ordered HfS1.6Se0.4 in C2/m, no. 12 by rVV10 -> directionally averaged hole effective mass (harmonic mean) 0.708 mₑ, Hill-averaged shear modulus GH 24.70 GPa, Hill-averaged Young's modulus 60.92 GPa, Voigt-Reuss-Hill Poisson ratio ν_VRH 0.233
Ca2Ti2S3O3 in Fmm2 by BEEF-vdW (remark: doubtful) -> directionally averaged hole effective mass (harmonic mean) 0.541 mₑ
Be3HgS4 in P-43m, no. 215 by r2SCAN meta-GGA -> directionally averaged hole effective mass (harmonic mean) 0.534 mₑ, Hill-averaged shear modulus GH 40.78 GPa, Hill-averaged Young's modulus 105.6 GPa, elastic constant C11 128.0 GPa, elastic constant C12 64.47 GPa, elastic constant C44 48.18 GPa
Cs2UI2Br4 in I4/mmm, no. 139 by AM05+U+SOC -> directionally averaged hole effective mass (harmonic mean) 0.969 mₑ, largest local spin magnetic moment μ_spin 1.537 Bohr magnetons, maximum absolute local orbital moment 2.341 Bohr magnetons
MgHgSi2P4 in I-4, no. 82 by DFT (PBEsol) (remark: doubtful) -> directionally averaged hole effective mass (harmonic mean) 0.367 mₑ
ordered Ba0.75Sr0.25O in Amm2, no. 38 by AM05 -> directionally averaged hole effective mass (harmonic mean) 2.039 mₑ
Sb4SiSe4S4 in Imm2, no. 44 by DFT (PBEsol) (remark: doubtful) -> directionally averaged hole effective mass (harmonic mean) 0.542 mₑ
CuAgAs2O4 in P1, no. 1 by HLE16 -> directionally averaged hole effective mass (harmonic mean) 1.619 mₑ
MnCdAl4O8 in F-43m, no. 216 by r2SCAN meta-GGA -> directionally averaged hole effective mass (harmonic mean) 1.685 mₑ, Hill-averaged shear modulus GH 76.70 GPa, Hill-averaged Young's modulus 204.1 GPa, largest local spin magnetic moment μ_spin 4.470 Bohr magnetons, alloy formation enthalpy from the Fd-3m parent compounds CdAl2O4 and MnAl2O4 6.151 meV atom⁻¹, Voigt-Reuss-Hill Poisson ratio ν_VRH 0.331
BSe in P-3m1, no. 164, 2D form, number of layers: 1 by rVV10 -> directionally averaged hole effective mass (harmonic mean) 4.010 mₑ
SrCaZnN2 in I4mm by HISS (remark: doubtful) -> directionally averaged hole effective mass (harmonic mean) 0.805 mₑ
Bi4Sb2Se4Te5 in Cm, no. 8, 2D form, number of layers: 1 by DFT-LDA -> directionally averaged hole effective mass (harmonic mean) 0.539 mₑ
Al2Se3 in Cm, no. 8 by HSE06 hybrid DFT -> directionally averaged hole effective mass (harmonic mean) 0.867 mₑ
BaGeAsP in I2_12_12_1, no. 24 by r2SCAN meta-GGA -> directionally averaged hole effective mass (harmonic mean) 0.338 mₑ, Hill-averaged shear modulus GH 22.69 GPa, Hill-averaged Young's modulus 58.69 GPa, alloy formation enthalpy from the I-42d parent compounds BaGeP2 and BaGeAs2 5.911 meV atom⁻¹, Voigt-Reuss-Hill Poisson ratio ν_VRH 0.293, speed of sound (longitudinal, polycrystalline) 4.013 km s⁻¹
ScAsTe in Pnma, no. 62 by r2SCAN meta-GGA -> directionally averaged hole effective mass (harmonic mean) 0.355 mₑ
Ca5MgTe5S in Cm by HSE06 hybrid DFT -> directionally averaged hole effective mass (harmonic mean) 0.413 mₑ
ordered Hf0.75Zr0.25O2 in Pm, no. 6 by DFT (PBEsol) -> directionally averaged hole effective mass (harmonic mean) 1.029 mₑ, optical transition energy (median) 8.498 eV, alloy formation enthalpy from the Pnma parent compounds HfO2 and ZrO2 0.597 meV atom⁻¹
HfZr3Ni4Ga2Sb2 in C2, no. 5 by DFT (PBEsol) (remark: doubtful: two programs disagree under PBEsol) -> directionally averaged hole effective mass (harmonic mean) 0.977 mₑ
TiAuAl in F-43m, no. 216 by DFT-LDA (remark: doubtful) -> directionally averaged hole effective mass (harmonic mean) 0.360 mₑ
ordered InP0.8As0.2 in I-4, no. 82 by r2SCAN meta-GGA -> directionally averaged hole effective mass (harmonic mean) 0.141 mₑ
Rb2Ag2CdHgSe4 in C222, no. 21 by mTASK (remark: doubtful) -> directionally averaged hole effective mass (harmonic mean) 1.452 mₑ
BeCd3SeTe3 in Cm, no. 8 by r2SCAN meta-GGA -> directionally averaged hole effective mass (harmonic mean) 0.312 mₑ, Hill-averaged shear modulus GH 16.93 GPa, Hill-averaged Young's modulus 45.13 GPa, Voigt-Reuss-Hill Poisson ratio ν_VRH 0.333, speed of sound (longitudinal, polycrystalline) 3.486 km s⁻¹, speed of sound (shear waves, polycrystal) 1.745 km s⁻¹
high tridymite (SiO2) by EV93 (remark: doubtful) -> directionally averaged hole effective mass (harmonic mean) 1.525 mₑ
ScIn3Cr2O12 in Amm2, no. 38 by LDA+U (remark: doubtful) -> directionally averaged hole effective mass (harmonic mean) 1.744 mₑ
ZrSSe in Pmn2_1, no. 31 by r²SCAN+D3(BJ) -> directionally averaged hole effective mass (harmonic mean) 0.341 mₑ
Cu2SnCl6 in R3, no. 146, 2D form, number of layers: 4 by DFT-LDA -> directionally averaged hole effective mass (harmonic mean) 1.851 mₑ
Sn2Pb2GeSTe4 in Imm2, no. 44 by DFT (PBEsol) -> directionally averaged hole effective mass (harmonic mean) 0.087 mₑ, optical transition energy (median) 1.577 eV, alloy formation enthalpy from the Cm parent compounds Sn2Ge3STe4 and Sn2Pb3STe4 -8.688 meV atom⁻¹
VGeO4 in I41md by mBEEF -> directionally averaged hole effective mass (harmonic mean) 3.852 mₑ, largest local spin magnetic moment μ_spin 1.083 Bohr magnetons
Rb2LiCrI6 in P-3m1, no. 164 by TASK -> directionally averaged hole effective mass (harmonic mean) 1.125 mₑ, largest local spin magnetic moment μ_spin 3.530 Bohr magnetons
2H-MoSSe, 2D form, number of layers: 1 by SCAN (remark: doubtful) -> directionally averaged hole effective mass (harmonic mean) 0.598 mₑ
ZrS2 in R-3m, sheet, 5 layers by optB86b-vdW -> directionally averaged hole effective mass (harmonic mean) 2.102 mₑ
Rb3K2CuP2 in R-3m, no. 166 by optB88-vdW (remark: doubtful) -> directionally averaged hole effective mass (harmonic mean) 1.832 mₑ